Within DFT-PBEsol, ordered AlAs₀.₅Sb₀.₅ (Cm, No. 8) is found to have a lattice constant a of 5.939 Å, a unit cell dimension b of 5.292 Å, a lattice parameter c of 5.880 Å, a ρ of 5.104 g/cm^3, an average nearest-neighbor distance ⟨d_NN⟩ of 2.619 Å and a β (conventional cell) of 118.1 degrees. ordered Ga₀.₅Al₀.₅N (P3m1, No. 156) was studied in DFT (LDA), where its volume per atom equals 10.7 Å³/atom. ordered Sn₀.₅Ge₀.₂₅Si₀.₂₅O₂ (C2/m, No. 12) was studied in LAK, where its formation energy from the elements equals -2.11 eV atom⁻¹. Within MACE-MPA-0 (machine-learned potential), ordered Zr₀.₅Hf₀.₅N (P4/mmm, No. 123) is found to have a bulk modulus B_0 of 267 GPa. Within LAK, InBP₂ (P4̄m2, No. 115) (+2% (001) biaxial strain) is found to have an E_strained − E_unstrained of 7.283 meV per atom and an average in-plane normal stress (+ tensile, − compressive) of 3.259 GPa. Within DFT-r2SCAN, VPt2Si3 (Pmc21) (+2.4% biaxial strain in the (001) plane, other dimensions held) is found to have a computed E_gap of 0.00 eV. Hg₂CrO₄ (I4/mmm, No. 139) was studied in WC, where its computed E_gap equals 0.00 eV. Hg₂InVAs₄ (I4̄, No. 82) was studied in DFT-r2SCAN, where its mean density of states in a window of roughly ±0.2 eV centred on E_F equals 0.190 states/eV per atom. Within DFT (LDA), Co2NiRh2CuAl6 (Pmm2) is found to have a mean density of states in a window of roughly ±0.4 eV centred on E_F of 0.363 states/eV per atom. Within DFT-PBEsol, Hf₃GeO₈ (R3̄, No. 148) is found to have a computed minimum direct energy gap of 4.059 eV. TaTi₂CoSi₄ (Pmmm, No. 47) was studied in MS2, where its mean density of states in a window of roughly ±0.2 eV centred on E_F equals 0.756 states/eV per atom. Within PBE+D3(BJ), ordered Ca₀.₅Ba₀.₅H₂ (P6̄m2, No. 187) is found to have a conduction-band effective mass of 0.45 m₀. Within PW91, Ag2AuSn (Pmm2) is found to have a formation energy from the elements of -0.05 eV atom⁻¹. Within DFT-PBE, YGaAlN₃ (P2₁, No. 4) (+0.8% uniaxial strain parallel to [010]) is found to have a volume per atom of 13.1 Å³/atom. germanium (Ge) (P4₃2₁2, No. 96) (-1.2% uniaxial strain parallel to [110]) was studied in DFT-PBE, where its min. optical phonon freq. at Γ (imag. as negative) equals 48.98 cm⁻¹. Within DFT-PBE, SrCo₂As₂ (I4/mmm, No. 139) ([001], [110] shear strain component = +2.25%) is found to have a magnetic moment per atom of 0.18 Bohr magnetons per atom. BaSrNi4 (Pnma) was studied in DFT-PBE, where its formation energy from the elements equals 0.09 eV atom⁻¹. Within PET-OMat-S (machine-learned potential), HfZrNbN₃ (Imm2, No. 44) is found to have a min. optical phonon freq. at Γ (imag. as negative) of 103.0 cm⁻¹. Within PET-OMAD-S (machine-learned potential), GaAlSb2 (P3m1) is found to have a min. optical phonon freq. at Γ (imag. as negative) of 43.50 cm⁻¹. Within SevenNet-0 (machine-learned potential), Ru₂NF₂Cl (Pmmm, No. 47) (remark: doubtful: it relaxed to a cell whose proportions differ from the given one's by over 8%) is found to have a min. optical phonon freq. at Γ (imag. as negative) of -383.3 cm⁻¹. PbSi₂Ge₃ (Cm, No. 8) (+2.25% (100) biaxial strain) was studied in DFT-r2SCAN, where its volume per atom equals 25.0 Å³/atom. Within PET-MAD-S 1.6 (machine-learned potential), TlNaTiF₆ (F4̄3m, No. 216) (remark: without LO-TO splitting) is found to have a highest-frequency Γ mode without LO–TO splitting of 588 cm⁻¹. PbPdCo₂O₄ (P2/m, No. 10) was studied in DFT-PBEsol, where its volume per atom equals 11.3 Å³/atom. LuGaO₃ (Cm, No. 8) was studied in SevenNet-0 (machine-learned potential), where its min. optical phonon freq. at Γ (imag. as negative) equals 77.75 cm⁻¹. Within SevenNet-l3i5 (machine-learned potential), InGa₆N₂Sb₅ (R3m, No. 160) is found to have a min. optical phonon freq. at Γ (imag. as negative) of -172.8 cm⁻¹. ordered W₀.₂₅Mo₀.₇₅Te₂ (Imm2, No. 44) (-2.4% uniaxial strain parallel to [010]) was studied in DFT (LDA), where its hole effective mass (harmonic mean over directions) equals 1.203 m₀. Within DFT-PBEsol, In2BSbAs2 (Imm2) (-0.75% biaxial strain in the (001) plane) is found to have an E_strained − E_unstrained of 0.943 meV per atom and an average in-plane normal stress (+ tensile, − compressive) of -0.800 GPa. Within DFT (LDA), an ultrathin sheet of VNbO₄ is found to have an average nearest-neighbor distance ⟨d_NN⟩ of 1.930 Å, a separation of the outermost nuclei along the surface normal of 2.281 Å, a lattice constant a of 2.801 Å, a unit cell dimension b of 4.879 Å and a mean distance d_avg of the 3 nearest atoms from the O site of 1.980 Å. ordered Ge₀.₅Si₀.₅O₂ (I4̄, No. 82) was studied in MS2 (remark: doubtful), where its hole effective mass (harmonic mean over directions) equals 5.902 m₀. Within DFT-PBEsol, ordered Zr₀.₂₅Ti₀.₇₅O₂ (Immm, No. 71) (-1% (001) biaxial strain) is found to have a hole effective mass (harmonic mean over directions) of 2.407 m₀, an E_strained − E_unstrained of 4.626 meV per atom and an average in-plane normal stress (+ tensile, − compressive) of -6.484 GPa. RuGe (Pm-3m) was studied in PET-OMAD-S (machine-learned potential) (remark: without LO-TO splitting), where its highest-frequency Γ mode without LO–TO splitting equals 169 cm⁻¹. Within revPBE, fcc lanthanum(III) hydride (+1% uniaxial strain parallel to [110]) (remark: without LO-TO splitting) is found to have a highest-frequency Γ mode without LO–TO splitting of 940 cm⁻¹.